Computed values

Fe (space group Im-3m), cleavage through a sheet of Sn on Fe sites in the (110) plane, 4.55 Sn per nm² or 1 per 4 primitive cells of the plane, neutral cell, cut between atomic planes 1.97 Å apart
functional: PBEsol
largest site magnetic moment with the two halves pulled rigidly apart by 0.25 Å: 2.42 μB
largest site magnetic moment with the two halves pulled rigidly apart by 0.45 Å: 2.48 μB
largest site magnetic moment with the two halves pulled rigidly apart by 0.53 Å: 2.50 μB
largest site magnetic moment with the two halves pulled rigidly apart by 0.65 Å: 2.52 μB
largest site magnetic moment with the two halves pulled rigidly apart by 0.9 Å: 2.54 μB
largest site magnetic moment with the two halves pulled rigidly apart by 1.4 Å: 2.54 μB

Co (space group Fm3̄m, cubic), freestanding 0.4 nm thick membrane with (111) surface orientation, made, 2-atomic-layer-thick film
functional: RPBE on rescaled PBEsol geometries
largest atomic moment, m_max: 1.74 μB
net magnetic moment per 2-atom cell (sum of atomic moments): 3.48 μB

Ru (space group P6₃/mmc, hexagonal), freestanding 0.41 nm thick membrane with (112̄0) surface orientation, made, 3-atomic-layer-thick film
functional: PBEsol on rescaled r2SCAN geometries
remark: functionals differ widely on its moments
largest atomic moment, m_max: 0.00 μB

Co1 Si1 (space group P2₁3, cubic), freestanding 0.44 nm thick membrane with (100) surface orientation, made, 8 atomic planes, top and bottom Co/Si-terminated and truncated 1.32 Å above the next Co/Si plane
functional: PBEsol on rescaled r2SCAN geometries
remark: functionals differ widely on its moments
largest atomic moment, m_max: 0.51 μB
minimum atomic magnetic moment m_min (negative when opposite to the largest moment): -0.01 μB
net magnetic moment per 8-atom cell (sum of atomic moments): 1.06 μB

As1 Nb1 (space group I4₁md, tetragonal), freestanding 2.36 nm thick membrane with (001) surface orientation, made, 16 atomic planes, top and bottom surfaces differ, upper one terminated by Nb
functional: PBEsol on rescaled r2SCAN geometries
largest atomic moment, m_max: 0.77 μB
minimum atomic magnetic moment m_min (negative when opposite to the largest moment): -0.02 μB
net magnetic moment per 16-atom cell (sum of atomic moments): 0.78 μB

Al1 Ru1 (space group Pm3̄m, cubic), freestanding 2.95 nm thick membrane with (110) surface orientation, made, 14-atomic-layer-thick film
functional: PBEsol on rescaled r2SCAN geometries
remark: functionals differ widely on its moments
largest atomic moment, m_max: 0.00 μB

Ir (space group Fm3̄m, cubic), freestanding 1.09 nm thick membrane with (110) surface orientation, made, 8 layers of atoms, upper face decorated with ordered fluorine adatoms at an areal density of 9.5 nm⁻²
functional: RPBE on rescaled r2SCAN geometries
remark: functionals differ widely on its moments
largest atomic moment, m_max: 0.00 μB

Ru2 Si1 (space group Pnma, orthorhombic), freestanding 0.44 nm thick membrane with (100) surface orientation, made, 10-atomic-layer slab, Ru-terminated on both sides, unrelaxed spacing of 0.18 Å to the subsurface Si layer
functional: PBEsol on rescaled r2SCAN geometries
remark: functionals differ widely on its moments
largest atomic moment, m_max: 0.00 μB